Simulation summary

r2SCAN+U+rVV10 predicts that CsRb2WCl8 (P-1) has a formation energy of -1.6 eV/atom.

r2SCAN+rVV10 predicts that galenobismutite (PbBi2S4) has a formation energy of -0.5 eV/atom.

r²SCAN predicts that BaMgSn3 (I4mm) has a formation energy of -0.4 eV/atom.

r2SCAN+rVV10 predicts that C6H8Na2O11S2 (P-1) has a formation energy of -1.0 eV/atom.

r²SCAN predicts that ThMn2Ge2 (I4/mmm) has a formation energy of -0.6 eV/atom.

r2SCAN+rVV10 predicts that C2H12Br4HgN2O (P2_1/m) has a formation energy of -0.5 eV/atom.

r²SCAN gives Zr2Rh5GaB2 (P4/mbm) a formation energy of -0.9 eV/atom.

r2SCAN+U+rVV10 gives Cs2VI5Cl (Cm) a formation energy of -1.2 eV/atom.

r2SCAN+rVV10 gives C10H6N2S3 (P2_1) a formation energy of 0.1 eV/atom.

r2SCAN+rVV10 predicts that ordered Cs0.5Rb0.5SnAs (P3m1) has a formation energy of -0.5 eV/atom.

r2SCAN+U gives Sr2MnMoO6 (P1) a formation energy of -2.6 eV/atom.

r2SCAN+rVV10 gives CeNdH2Br4 (P-6m2) a formation energy of -1.8 eV/atom.

r2SCAN+rVV10 predicts that UBr4F (I4/m) has a formation energy of -1.9 eV/atom.

r2SCAN+rVV10 gives Cs4AuI3 (Cmmm) a formation energy of -1.4 eV/atom.

r2SCAN+U predicts that Tl2FeSnF6 (Pmmn) has a formation energy of -2.2 eV/atom.

r²SCAN predicts that Pd3Se (Cmcm) has a formation energy of -0.2 eV/atom.

r²SCAN gives Ca5Cu2Rh2O12 (P1) a formation energy of -1.9 eV/atom.

r²SCAN predicts that Ba5AgSi2 (I4/mcm) has a formation energy of -0.4 eV/atom.

r2SCAN+rVV10 predicts that KSrBeCl5 (C2/c) has a formation energy of -2.3 eV/atom.

r2SCAN+U gives Sr2MnNbO6 (Pnma) a formation energy of -3.0 eV/atom.

r²SCAN predicts that Sc2Mg3Hf2 (Cmmm) has a formation energy of 0.0 eV/atom.

r2SCAN+U gives Sr2PuRuO6 (P2_1/c) a formation energy of -2.8 eV/atom.

r²SCAN gives MgNiGe3 (Cmmm) a formation energy of -0.1 eV/atom.

r2SCAN+rVV10 gives C13H13AgN4O4S (P-1) a formation energy of -0.1 eV/atom.

r²SCAN gives Rh4B3 (R-3m) a formation energy of -0.4 eV/atom.

r2SCAN+U predicts that Ag2CoCl6 (P2_1/c) has a formation energy of -0.7 eV/atom.

r²SCAN predicts that Na2MnS3 (C2/m) has a formation energy of -1.1 eV/atom.

r2SCAN+U+rVV10 gives Co2Br3Cl (Pmm2) a formation energy of -0.7 eV/atom.

r2SCAN+rVV10 predicts that CsNpTeSe (R3m) has a formation energy of -1.6 eV/atom.

r²SCAN gives YGeS (I4/mmm) a formation energy of -1.5 eV/atom.

r²SCAN gives Hg9(AsO4)4 (R3c) a formation energy of -0.9 eV/atom.

r²SCAN predicts that Gd3Si2O8Br (Ima2) has a formation energy of -3.4 eV/atom.